Computed values

formula, symmetry, functional, result
C7H14Cl2N6OS2, P-1, r²SCAN+rVV10, hole mass (at 16° from c) 0.97 m_e; hole mass (at 9° from a) 12 m_e; hole mass (at 2° from the normal to the ac plane) 43 m_e
CaIrBr6, C2/m, r²SCAN+rVV10, hole mass (at 5° from a) 3.6 m_e; hole mass (along b) 3.7 m_e; hole mass (at 5° from the normal to the ab plane) 7.8 m_e
TlTaOBr2Cl2, C2, r²SCAN+rVV10, hole mass (at 4° from c) 0.42 m_e; hole mass (along b) 3.7 m_e; hole mass (at 4° from the normal to the bc plane) 4.0 m_e
AgInAs2O7, C2/c, DFT-r2SCAN, hole mass (at 9° from the normal to the bc plane) 7.3 m_e; hole mass (along b) 7.9 m_e; hole mass (at 9° from c) 25 m_e
C16H10BrNO4, P-1, r²SCAN+rVV10, hole mass (at 11° from a) 11 m_e; hole mass (at 12° from the normal to the ab plane) 22 m_e
CaUBr6 (calcium uranium bromide), C2/c, r²SCAN+rVV10, hole mass (along b) 15 m_e; hole mass (along a) 15 m_e
Cs2NaLiTe2, Ibam, r²SCAN+rVV10, hole mass (along c) 1.0 m_e; hole mass (along a) 1.0 m_e; hole mass (along b) 4.0 m_e
Ba2SiAs2, P21/c, r²SCAN+rVV10, hole mass (normal to the bc plane) 0.53 m_e; hole mass (along b) 0.73 m_e; hole mass (along c) 0.75 m_e